compound, symmetry, theory, result
YIn2, Cmmm, PBEsol, phonon-limited resistivity at 300 K along the best direction 17.60 μΩ cm; ratio of the highest to the lowest resistivity by direction 1.70; phonon-limited resistivity at 77 K by Ziman's formula 4.70 μΩ cm; rise of the phonon-limited resistivity with temperature at 300 K 0.35 % per K; Drude lifetime of the electrons at 300 K 11.0 fs; plasma energy in PBEsol 4.31 eV
Au₂Be, No. 139, PBEsol, phonon-limited resistivity at 300 K along the best direction 6.77 μΩ cm; ratio of the highest to the lowest resistivity by direction 1.04; phonon-limited resistivity at 77 K by Ziman's formula 1.29 μΩ cm; rise of the phonon-limited resistivity with temperature at 300 K 0.36 % per K; Drude lifetime of the electrons at 300 K 9.9 fs; plasma energy in PBEsol 8.50 eV
CaMg₂, No. 227, PBEsol, phonon-limited resistivity at 300 K along the best direction 10.41 μΩ cm; ratio of the highest to the lowest resistivity by direction 1.00; phonon-limited resistivity at 77 K by Ziman's formula 1.53 μΩ cm; rise of the phonon-limited resistivity with temperature at 300 K 0.36 % per K; Drude lifetime of the electrons at 300 K 17.3 fs; plasma energy in PBEsol 5.21 eV
ScMgH₄, No. 166, PBEsol, phonon-limited resistivity at 300 K along the best direction 15.78 μΩ cm; ratio of the highest to the lowest resistivity by direction 1.89; resistivity at 300 K of a square wire 8 nm wide 31.8 μΩ cm
ThRhPd₂, No. 123, PBEsol, phonon-limited resistivity at 300 K along the best direction 8.82 μΩ cm; ratio of the highest to the lowest resistivity by direction 1.22; phonon-limited resistivity at 77 K by Ziman's formula 1.85 μΩ cm; rise of the phonon-limited resistivity with temperature at 300 K 0.35 % per K; Drude lifetime of the electrons at 300 K 20.4 fs; plasma energy in PBEsol 4.90 eV
ThBiPo, No. 129, PBEsol, phonon-limited resistivity at 300 K along the best direction 14.48 μΩ cm; ratio of the highest to the lowest resistivity by direction 21.06; phonon-limited resistivity at 77 K by Ziman's formula 4.61 μΩ cm; rise of the phonon-limited resistivity with temperature at 300 K 0.34 % per K; Drude lifetime of the electrons at 300 K 13.8 fs; plasma energy in PBEsol 4.08 eV
Ta₂GaC MAX phase, No. 194, PBEsol, phonon-limited resistivity at 300 K along the best direction 13.81 μΩ cm; ratio of the highest to the lowest resistivity by direction 3.07; phonon-limited resistivity at 77 K by Ziman's formula 2.63 μΩ cm; rise of the phonon-limited resistivity with temperature at 300 K 0.39 % per K; Drude lifetime of the electrons at 300 K 11.3 fs; plasma energy in PBEsol 4.93 eV
NiZnAs, F-43m, PBEsol, phonon-limited resistivity at 300 K along the best direction 13.19 μΩ cm; ratio of the highest to the lowest resistivity by direction 1.00; phonon-limited resistivity at 77 K by Ziman's formula 2.31 μΩ cm; rise of the phonon-limited resistivity with temperature at 300 K 0.36 % per K; Drude lifetime of the electrons at 300 K 9.3 fs; plasma energy in PBEsol 6.33 eV
Nb₃Bi₂, No. 139, PBEsol, phonon-limited resistivity at 300 K along the best direction 24.78 μΩ cm; ratio of the highest to the lowest resistivity by direction 8.33; phonon-limited resistivity at 77 K by Ziman's formula 6.61 μΩ cm; rise of the phonon-limited resistivity with temperature at 300 K 0.352 % per K; Drude lifetime of the electrons at 300 K 7.8 fs; plasma energy in PBEsol 4.23 eV
LiSrSnGe, No. 63, PBEsol, phonon-limited resistivity at 300 K along the best direction 17.53 μΩ cm; ratio of the highest to the lowest resistivity by direction 8.09; phonon-limited resistivity at 77 K by Ziman's formula 4.92 μΩ cm; rise of the phonon-limited resistivity with temperature at 300 K 0.35 % per K; Drude lifetime of the electrons at 300 K 8.3 fs; plasma energy in PBEsol 4.87 eV
RhIrBeSi, No. 216, PBEsol, phonon-limited resistivity at 300 K along the best direction 10.81 μΩ cm; ratio of the highest to the lowest resistivity by direction 1.00; phonon-limited resistivity at 77 K by Ziman's formula 1.50 μΩ cm; rise of the phonon-limited resistivity with temperature at 300 K 0.391 % per K; Drude lifetime of the electrons at 300 K 19.4 fs; plasma energy in PBEsol 4.83 eV
KRuAs, P4/nmm, PBEsol, phonon-limited resistivity at 300 K along the best direction 23.22 μΩ cm; ratio of the highest to the lowest resistivity by direction 2.25; phonon-limited resistivity at 77 K by Ziman's formula 4.54 μΩ cm; rise of the phonon-limited resistivity with temperature at 300 K 0.36 % per K; Drude lifetime of the electrons at 300 K 26.4 fs; plasma energy in PBEsol 2.55 eV
TiGa3, I4/mmm, r2SCAN, phonon-limited resistivity at 300 K along the best direction 10.32 μΩ cm; ratio of the highest to the lowest resistivity by direction 2.46; phonon-limited resistivity at 77 K by Ziman's formula in r2SCAN 1.64 μΩ cm; rise of the phonon-limited resistivity with temperature at 300 K in r2SCAN 0.375 % per K; Drude lifetime of the electrons at 300 K in r2SCAN 20.4 fs; plasma energy in r2SCAN 4.31 eV
LaYIrI, P-3m1, PBEsol, phonon-limited resistivity at 300 K along the best direction 37.77 μΩ cm; ratio of the highest to the lowest resistivity by direction 5.18; phonon-limited resistivity at 77 K by Ziman's formula 10.94 μΩ cm; rise of the phonon-limited resistivity with temperature at 300 K 0.34 % per K; Drude lifetime of the electrons at 300 K 25.4 fs; plasma energy in PBEsol 1.93 eV
MgPt₂Al₂, No. 164, PBEsol, phonon-limited resistivity at 300 K along the best direction 8.28 μΩ cm; ratio of the highest to the lowest resistivity by direction 1.14; phonon-limited resistivity at 77 K by Ziman's formula 1.36 μΩ cm; rise of the phonon-limited resistivity with temperature at 300 K 0.37 % per K; Drude lifetime of the electrons at 300 K 14.3 fs; plasma energy in PBEsol 6.30 eV
Li₃Pd₂Pt, No. 167, r2SCAN, phonon-limited resistivity at 300 K along the best direction 3.11 μΩ cm